r2SCAN+rVV10 predicts that a Cu-on-Mn substitution (Cu_Mn) in GaCr₃Mn₂S₈ (space group R-3m) (site fraction 1/4) (remark: doubtful: the moment doesn't fit the electron count, so bands are partly filled on this k-mesh) has a net magnetic moment of the simulation cell (spin only) of 3.22 Bohr magnetons and a largest local spin magnetic moment μ_spin of 4.176 Bohr magnetons. DFT (PBEsol) gives a Mg-on-Zr substitution (Mg_Zr) in BaZrO₃ (barium zirconate) (space group I4/mcm) (site fraction 1/8) (remark: doubtful: the moment doesn't fit the electron count, so bands are partly filled on this k-mesh) a net magnetic moment of the simulation cell (spin only) of 1.468 Bohr magnetons and a largest local spin magnetic moment μ_spin of 0.146 Bohr magnetons. DFT (r2SCAN) predicts that a neutral Ba vacancy in Ba2TlNbO6 (space group R-3) (40-atom cell) has a net magnetic moment of the simulation cell (spin only) of 2 Bohr magnetons and a largest local spin magnetic moment μ_spin of 0.129 Bohr magnetons. OFR2 predicts that a Lu-on-Ta substitution (Lu_Ta) in VTa₂O₆ (space group P4₂/mnm) (site fraction 1/8) (remark: not the ground state) has a net magnetic moment of the simulation cell (spin only) of 10 Bohr magnetons and a largest local spin magnetic moment μ_spin of 2.163 Bohr magnetons. GAM gives a neutral Fe vacancy (V_Fe) in Fe₂Mg (space group Fd-3m) (24-atom supercell) (remark: doubtful) a net magnetic moment of the simulation cell (spin only) of 39.33 Bohr magnetons. r2SCAN+rVV10 gives Pd substituting for Zn in ilmenite-type ZnGeO3 (space group R-3) (1 in 8) a net magnetic moment of the simulation cell (spin only) of 2 Bohr magnetons and a largest local spin magnetic moment μ_spin of 1.348 Bohr magnetons. DFT (r2SCAN) predicts that Se substituting for P in a sheet of LiAlP2S6 (1 in 8) has a net magnetic moment of the simulation cell (spin only) of 1 Bohr magnetons and a largest local spin magnetic moment μ_spin of 0.334 Bohr magnetons. r2SCAN+D3(BJ) gives a Mo-on-Ga substitution (Mo_Ga) in 3C-gallium phosphide (site fraction 1/16) a net magnetic moment of the simulation cell (spin only) of 1 Bohr magnetons and a largest local spin magnetic moment μ_spin of 0.646 Bohr magnetons. hybrid DFT (HSE06) gives a Hg-on-Cu substitution (Hg_Cu) in Cu₂LaO₄ (space group I4₁/a) (site fraction 1/8) a net magnetic moment of the simulation cell (spin only) of 3 Bohr magnetons. vdW-DF-cx gives Br substituting for O (site 3 of 9) in Cu3Mo2O9 (space group P-1) (1 in 18) (remark: doubtful: the cells may be in different spin or electronic states, so their differences needn't come from the stated change) a net magnetic moment of the simulation cell (spin only) of 1.093 Bohr magnetons and a largest local spin magnetic moment μ_spin of 0.397 Bohr magnetons. DFT (PBEsol) predicts that a Fe-on-Cu substitution (Fe_Cu) (site 1 of 3) in gamma-copper molybdate (site fraction 1/6) has a net magnetic moment of the simulation cell (spin only) of 7 Bohr magnetons and a largest local spin magnetic moment μ_spin of 3.682 Bohr magnetons. r2SCAN+rVV10 gives an In-on-Cd substitution (In_Cd) in Zn₂SnCdTe₄ (space group I-4) (site fraction 1/4) (remark: doubtful: the moment doesn't fit the electron count, so bands are partly filled on this k-mesh) a net magnetic moment of the simulation cell (spin only) of 0.500 Bohr magnetons and a largest local spin magnetic moment μ_spin of 0.126 Bohr magnetons. DFT (PBEsol) gives an Ag-on-Sn substitution (Ag_Sn) in Ti₃SnO₇ (space group P2₁/m) (site fraction 1/4) (remark: doubtful) a net magnetic moment of the simulation cell (spin only) of 0.500 Bohr magnetons and a largest local spin magnetic moment μ_spin of 0.062 Bohr magnetons. DFT (PBEsol) predicts that a Bi-on-Te substitution (Bi_Te) (site 6 of 8) in ordered Cd₀.₃₇₅Hg₀.₆₂₅Te (space group Cm) (site fraction 1/16) (remark: doubtful) has a net magnetic moment of the simulation cell (spin only) of 0.115 Bohr magnetons and a largest local spin magnetic moment μ_spin of 0.020 Bohr magnetons. BEEF-vdW gives a Sr-on-vanadium substitution (Sr_V) in scheelite lutetium orthovanadate (site fraction 1/8) a net magnetic moment of the simulation cell (spin only) of 2.998 Bohr magnetons and a largest local spin magnetic moment μ_spin of 0.413 Bohr magnetons. DFT (LDA) gives the neutral Cu interstitial (Cuᵢ) in H₄MnO₂Cl₂ (space group C2/m) (36-atom supercell) (remark: not the ground state) a net magnetic moment of the simulation cell (spin only) of 19 Bohr magnetons and a largest local spin magnetic moment μ_spin of 4.612 Bohr magnetons. r2SCAN+rVV10 predicts that a neutral Fe vacancy (V_Fe) in FeNb₄Ta₃ (space group P4/mmm) (32-atom supercell) (remark: doubtful) has a net magnetic moment of the simulation cell (spin only) of 2.275 Bohr magnetons. mBEEF predicts that a neutral In vacancy (V_In) in AlInCu₂O₄ (space group Pmma) (32-atom supercell) has a net magnetic moment of the simulation cell (spin only) of 3 Bohr magnetons and a largest local spin magnetic moment μ_spin of 0.289 Bohr magnetons. DFT (PBEsol) predicts that Al substituting for Ni (site 3 of 3) in VPd4Ni3Ge4 (space group P-4m2) (1 in 12) (remark: doubtful) has a net magnetic moment of the simulation cell (spin only) of 5.993 Bohr magnetons. DFT (PBEsol) predicts that Ga substituting for Si (site 1 of 2) in Y2Si2O7 (space group P21/m) (1 in 8) has a net magnetic moment of the simulation cell (spin only) of 1 Bohr magnetons and a largest local spin magnetic moment μ_spin of 0.108 Bohr magnetons. r2SCAN+rVV10 predicts that a neutral Fe vacancy (V_Fe) in Ba₂FeTaO₆ (barium iron tantalate) (space group Fm-3m) (40-atom supercell) (remark: not the ground state) has a net magnetic moment of the simulation cell (spin only) of 14.07 Bohr magnetons and a largest local spin magnetic moment μ_spin of 3.739 Bohr magnetons. hybrid DFT (HSE06) gives Ga substituting for Sn in Cs2SnCl3Br (space group I4mm) (1 in 5) a net magnetic moment of the simulation cell (spin only) of 1 Bohr magnetons and a largest local spin magnetic moment μ_spin of 0.368 Bohr magnetons. DFT (PBEsol) predicts that a P-on-S substitution (P_S) in Cd₃SSe₂ (space group Cc) (site fraction 1/6) (remark: doubtful) has a net magnetic moment of the simulation cell (spin only) of 0.213 Bohr magnetons and a largest local spin magnetic moment μ_spin of 0.052 Bohr magnetons. PBEsol+SOC predicts that an Ag-on-Mn substitution (Ag_Mn) in β-Al₉Mn₃Si (site fraction 1/6) (remark: doubtful: the moment doesn't fit the electron count, so bands are partly filled on this k-mesh) has a net magnetic moment of the simulation cell (spin only) of 4.218 Bohr magnetons, a largest local spin magnetic moment μ_spin of 1.041 Bohr magnetons and a maximum absolute m_orb over all atomic sites of 0.021 Bohr magnetons. revTPSS predicts that an I-on-Se substitution (I_Se) in AlNaSe₂ (space group C2/c) (site fraction 1/16) (remark: doubtful) has a net magnetic moment of the simulation cell (spin only) of 0.081 Bohr magnetons and a largest local spin magnetic moment μ_spin of 0.017 Bohr magnetons. r2SCAN+D3(BJ)-ATM gives neutral interstitial Be (Beᵢ) in V₂BeO₆ (space group C2) (36-atom supercell) a net magnetic moment of the simulation cell (spin only) of 2 Bohr magnetons. r2SCAN+D3(BJ) gives a C-on-N substitution (C_N) in SbN₂F₅ (space group Immm) (site fraction 1/8) a net magnetic moment of the simulation cell (spin only) of 1 Bohr magnetons. DFT (PBEsol) gives Sb substituting for Mg in orthorhombic MgSiN2 (space group Pna21) (6.25% Sb) (remark: doubtful: the cell isn't fully relaxed) a net magnetic moment of the simulation cell (spin only) of 1 Bohr magnetons and a largest local spin magnetic moment μ_spin of 0.187 Bohr magnetons. DFT (r2SCAN) gives an As-on-O substitution (As_O) in anatase titanium dioxide (site fraction 1/20) a net magnetic moment of the simulation cell (spin only) of 1 Bohr magnetons and a largest local spin magnetic moment μ_spin of 0.400 Bohr magnetons. r2SCAN+D3(BJ) predicts that a Ga-on-Be substitution (Ga_Be) in ZnBe₃Te₄ (space group P-43m) (site fraction 1/12) has a net magnetic moment of the simulation cell (spin only) of 1 Bohr magnetons and a largest local spin magnetic moment μ_spin of 0.238 Bohr magnetons. DFT (r2SCAN) gives a Cu-on-Sc substitution (Cu_Sc) (site 2 of 2) in Sc₂S₃ (scandium(III) sulfide) (space group Fddd) (site fraction 1/16) (remark: doubtful: the moment doesn't fit the electron count, so bands are partly filled on this k-mesh) a net magnetic moment of the simulation cell (spin only) of 1.5 Bohr magnetons and a largest local spin magnetic moment μ_spin of 0.499 Bohr magnetons. BEEF-vdW gives a C-on-O substitution (C_O) in cubic strontium titanate (site fraction 1/24) a net magnetic moment of the simulation cell (spin only) of 2 Bohr magnetons and a largest local spin magnetic moment μ_spin of 0.688 Bohr magnetons.